Simulation summary

Compound	Symmetry	Functional	MLIP-relaxed volume (no DFT relaxation) [Å³ per atom]	E_f (MLIP energy and geometry, not DFT-relaxed) [eV atom⁻¹]	MLP-predicted formation energy with respect to competing phases for a structure relaxed by the MLP only, without DFT [meV per atom]
HgIn2O2SI2	P-1	a learned potential, on a structure that the potential relaxed and DFT didn't	24.60	-1.012	81
SnGe2Se3	C2/m	a learned potential, on a structure that the potential relaxed and DFT didn't	25.02	-0.300	38
Bi3PbTl4	P3m1, no. 156	a learned potential, on a structure that the potential relaxed and DFT didn't	30.07	-0.031	7
GaBAs2	I-42d, no. 122	a learned potential, on a structure that the potential relaxed and DFT didn't	17.53	-0.199	106